Simulation summary

low-density amorphous structure of InGaZnO4 at 4.75 grams per cubic centimetre, Ga atom (neighbours O at 1.82, 1.83 and 1.88 Å; nearest metal In at 3.12 Å; 1.8 Å from the defect) with the most spin in its sphere at an O vacancy holding one H (charge 0; as H on metal; the missing O was bonded to 2 In and 1 Ga; nearest metals Ga at 1.8 Å, In at 2.2 Å, In at 2.4 Å, Ga at 3.3 Å and Zn at 3.3 Å) by r2SCAN (remark: a learned potential made the glass; it may ionize in a larger cell; this form is never the stable one in HSE06) => s-like net spin within the atom's PAW radius 0.111 electrons, p-orbital spin population in the atom's PAW sphere 0.081 electrons, d-projected spin population within the atomic PAW sphere 0.004 electrons